Calculated properties

Q: What does r²SCAN give for BaSrHfTiO₆ in Pmmm, No. 47 (remark: doubtful)?
A: The hole mass (harmonic mean over directions) is 1.342 m_e.